DFT results

Crystal & Case & Method & Remark & Electronic contribution to the reaction energy [eV] & Free energy change of the reaction at 200 °C, 1 bar of each gas [eV] & Free energy change of the reaction at 300 °C, 1 bar of each gas [eV] & Free energy change of the reaction at 400 °C, 1 bar of each gas [eV] \\
\hline
reaction Ti(CH3)2Cp2(g) + Si2H6(g) → TiSi2(s) + 2 CpH(g) + 1/2 C2H4(g) + 2 H2(g) + CH4(g) & - & RPBE//rev-vdW-DF2 & this method missed its lab check, putting depositions too far uphill & -0.80 & -2.93 & -3.36 & -3.79 \\
reaction Ir(acac)3(g) + 9/2 O2(g) → Ir(s) + 15 CO(g) + 21/2 H2(g) & acac: acetylacetonate & RPBE//rev-vdW-DF2 & this method missed its lab check, putting depositions too far uphill & -0.69 & -17.45 & -20.33 & -23.22 \\
the reaction 2 Ni(EtCp)2(g) + SiH2I2(g) → Ni2Si(s) + 4 cyclo[C(CHCH3)CHCHCHCH](g) + 3 H2(g) + I2(g) & - & r2SCAN+rVV10//rev-vdW-DF2 & this method missed its lab check, putting depositions too far uphill & 3.84 & -0.06 & -0.74 & -1.43 \\
reaction Co(acac)3(g) + 3/2 Al(CH3)2Cl(g) → CoAl(s) + 1/2 AlCl3(g) + 9/2 C2H4(g) + 6 CO(g) + 3 CH4(g) & acac: acetylacetonate & optB88-vdW//rev-vdW-DF2 & this method missed its lab check, putting depositions too far uphill & 8.14 & -0.91 & -2.61 & -4.28 \\
reaction Ni(CH2CHCH2)Cp(g) + 13 AlH(CH3)2(g) → NiAl3(s) + Al(CH2CHCH2)(CH3)2(g) + AlCp(g) + 8 Al(CH3)3(g) + 13/2 H2(g) & - & r2SCAN+rVV10//rev-vdW-DF2 & this method missed its lab check, putting depositions too far uphill & -7.76 & -7.66 & -7.70 & -7.74 \\
reaction HfSi(s) + SiH4(g) → HfSi2(s) + 2 H2(g) & - & r2SCAN+rVV10//rev-vdW-DF2 & not checked against measurements & -0.18 & -0.71 & -0.81 & -0.91 \\
reaction Co(Me-amd)2(g) + 4 HCOOH(g) → Co(s) + 4 HCN(g) + 8 CO(g) + 11 H2(g) & Me-amd: N,N'-dimethylacetamidinate & r2SCAN+rVV10//rev-vdW-DF2 & this method missed its lab check, putting depositions too far uphill & 18.05 & 3.42 & 0.98 & -1.47 \\
reaction Pt(CH3)2(CO)2(g) + 5/3 O3(g) → Pt(s) + 2/3 CO2(g) + 2 CO(g) + 5/3 O2(g) + 4/3 CH4(g) + 1/3 H2O(g) & - & optB88-vdW//rev-vdW-DF2 & this method missed its lab check, putting depositions too far uphill & -5.80 & -7.91 & -8.33 & -8.73 \\
the reaction Cu(hfac)(cod)(g) + 13/2 H2O2(g) → Cu(s) + cyclo[CH2CHCHCH2CHCHCHCH](g) + 5 CO2(g) + 5 H2O(g) + 6 HF(g) & cod: 1,5-cyclooctadiene, hfac: hexafluoroacetylacetonate & optB88-vdW//rev-vdW-DF2 & this method missed its lab check, putting depositions too far uphill & -20.91 & -27.88 & -29.22 & -30.56 \\
reaction Ru(hfac)2(CO)2(g) → Ru(s) + 13/2 C(s) + 5/2 CF4(g) + 3 CO2(g) + 2 HF(g) & hfac: hexafluoroacetylacetonate & r2SCAN+rVV10//rev-vdW-DF2 & this method missed its lab check, putting depositions too far uphill & -4.20 & -8.84 & -9.73 & -10.61 \\
reaction 2 MoCl5(g) + 10/3 (CH3)3CNH2(g) → Mo2N(s) + 10/3 CH3C(CH2)CH3(g) + 7/6 N2(g) + 10 HCl(g) & - & rev-vdW-DF2 & this method missed its lab check, putting depositions too far uphill & 5.32 & -2.09 & -3.36 & -4.63 \\
net deposition reaction ZrBr4 (g) + 8 SiH3Cl (g) -> ZrSi2 (s) + 2 SiBr2 (g) + 4 SiCl2 (g) + 12 H2 (g) & - & optB88-vdW//rev-vdW-DF2 & this method missed its lab check, putting depositions too far uphill & 8.44 & 2.60 & 1.52 & 0.43 \\
reaction MoO2(acac)2(g) + Al(CH3)3(g) → Mo(s) + Al(acac)(CH3)2(g) + 1/2 CH3C(O)CHCCH2(g) + 7/2 HCHO(g) & acac: acetylacetonate & optB88-vdW//rev-vdW-DF2 & this method missed its lab check, putting depositions too far uphill & 4.35 & 1.82 & 1.36 & 0.90 \\
reaction Ni(dmap)2(g) + 3 Al(CH3)3(g) → NiAl(s) + 2 Al(dmap)(CH3)2(g) + 5 CH3(g) & dmap: 1-dimethylamino-2-propoxide & rev-vdW-DF2 & this method missed its lab check, putting depositions too far uphill & 3.57 & 1.40 & 1.03 & 0.66 \\
the reaction CoH(PF3)4(g) + 2 SiH3N(CH3)2(g) → CoSi2(s) + 4 PF3(g) + 2 CH3NCH2(g) + 9/2 H2(g) & - & optB88-vdW//rev-vdW-DF2 & this method missed its lab check, putting depositions too far uphill & 3.51 & -2.12 & -3.14 & -4.15 \\
the reaction Ni(PF3)4(g) + 2 SiH2I2(g) → NiSi(s) + SiI4(g) + 4 PF3(g) + 2 H2(g) & - & optB88-vdW//rev-vdW-DF2 & this method missed its lab check, putting depositions too far uphill & 0.85 & -2.06 & -2.60 & -3.14 \\
reaction TaH3Cp2(g) + 3 SiH2Cl2(g) → TaSi2(s) + SiCl2(g) + 5 C2H2(g) + 5/2 H2(g) + 4 HCl(g) & - & RPBE//rev-vdW-DF2 & this method missed its lab check, putting depositions too far uphill & 13.20 & 6.55 & 5.31 & 4.05 \\
reaction 0.6071 Mo5Si3(s) + SiH3N(CH3)2(g) → 1.036 MoSi2(s) + 1/4 Si3N4(s) + 2 MoC(s) + 9/2 H2(g) & - & rev-vdW-DF2 & not checked against measurements & -1.51 & -3.78 & -4.09 & -4.43 \\
W(C6H6)2(g) + 6 HCHO(g) → W(s) + 6 C2H2(g) + 6 CO(g) + 6 H2(g) & - & rev-vdW-DF2 & this method missed its lab check, putting depositions too far uphill & 14.29 & 4.93 & 3.30 & 1.65 \\
7 Al(CH3)3(g) + ZrF4(g) → ZrAl3(s) + 4 AlF(g) + 21 CH3(g) & - & optB88-vdW//rev-vdW-DF2 & this method missed its lab check, putting depositions too far uphill & 42.00 & 29.27 & 27.02 & 24.79 \\
the reaction Ru(acac)2(CO)2(g) + 25/3 O3(g) → Ru(s) + 12 CO2(g) + 7 H2O(g) & acac: acetylacetonate & r2SCAN+rVV10//rev-vdW-DF2 & this method missed its lab check, putting depositions too far uphill & -65.45 & -71.54 & -72.86 & -74.15 \\
reaction 5 Ti(CH3CH(CH3)O)4(g) + 3/2 Si3H8(g) → Ti5Si3(s) + 20 CH3C(CH3)O(g) + 13 H2(g) + 3/2 SiH4(g) & - & r2SCAN+rVV10//rev-vdW-DF2 & this method missed its lab check, putting depositions too far uphill & 31.78 & 8.09 & 3.92 & -0.24 \\
ScI3(g) + 5/4 Si2H6(g) → ScSi(s) + 3/2 SiI2(g) + 15/4 H2(g) & - & RPBE//rev-vdW-DF2 & this method missed its lab check, putting depositions too far uphill & 2.32 & 0.62 & 0.31 & -0.01 \\
reaction 5 Mo(CO)6(g) + 3/2 Si2Cl6(g) + 9/2 H2(g) → Mo5Si3(s) + 30 CO(g) + 9 HCl(g) & - & RPBE//rev-vdW-DF2 & this method missed its lab check, putting depositions too far uphill & 25.67 & 4.72 & 0.70 & -3.25 \\
the reaction Mo(PF3)6(g) + 4 SiHCl3(g) → MoSi2(s) + 2 SiCl4(g) + 6 PF3(g) + 4 HCl(g) & - & r2SCAN+rVV10//rev-vdW-DF2 & this method missed its lab check, putting depositions too far uphill & 6.03 & 0.55 & -0.49 & -1.51 \\
reaction Hf(CH3)2Cp2(g) + 1/2 Si2Cl6(g) + 11/2 H2(g) → HfSi(s) + 6 C2H4(g) + 3 HCl(g) & - & RPBE//rev-vdW-DF2 & this method missed its lab check, putting depositions too far uphill & 2.32 & 0.68 & 0.24 & -0.18 \\
reaction Rh(EtCp)(CO)2(g) + 2 CH3OH(g) → Rh(s) + EtCpH(g) + 1/20 cyclo[C(CHCH3)CHCHCHCH](g) + 2 CO2(g) + 33/20 CH4(g) & EtCpH: 1-ethylcyclopentadiene & optB88-vdW//rev-vdW-DF2 & this method missed its lab check, putting depositions too far uphill & -2.11 & -3.07 & -3.24 & -3.41 \\
reaction Ni(iPr-dad)2(g) + 2 SiH2I2(g) → NiSi2(s) + 2 iPr-dad(g) + 2 H2(g) + 2 I2(g) & iPr-dad: 1,4-diisopropyl-1,4-diazabutadiene & r2SCAN+rVV10//rev-vdW-DF2 & this method missed its lab check, putting depositions too far uphill & 2.49 & 0.35 & -0.06 & -0.47 \\
reaction 2 Ni(iPr-amd)2(g) + 7 Al(CH3)3(g) → Ni2Al3(s) + 4 Al(iPr-amd)(CH3)2(g) + 13/3 CH3CCH(g) + 65/6 H2(g) & iPr-amd: N,N'-diisopropylacetamidinate & RPBE//rev-vdW-DF2 & this method missed its lab check, putting depositions too far uphill & 1.15 & -5.39 & -6.39 & -7.41 \\
net deposition reaction HfBr4 (g) + 8 SiH2I2 (g) -> HfSi2 (s) + 4 SiI4 (g) + 2 SiBr2 (g) + 8 H2 (g) & - & rev-vdW-DF2 & this method missed its lab check, putting depositions too far uphill & 2.97 & 0.58 & 0.15 & -0.30 \\
reaction Sc(Me-amd)Cp2(g) + 3 [AlCl3]2(g) + 8 H2(g) → Al3Sc(s) + Al(Me-amd)Cl2(g) + 2 AlCp(g) + 16 HCl(g) & Me-amd: N,N'-dimethylacetamidinate & optB88-vdW//rev-vdW-DF2 & this method missed its lab check, putting depositions too far uphill & 23.25 & 18.00 & 16.94 & 15.90 \\
reaction Ni(acac)2(g) + 8 H2O2(g) → Ni(s) + 10 CO2(g) + 15 H2(g) & acac: acetylacetonate & optB88-vdW//rev-vdW-DF2 & this method missed its lab check, putting depositions too far uphill & -19.23 & -31.31 & -33.21 & -35.13 \\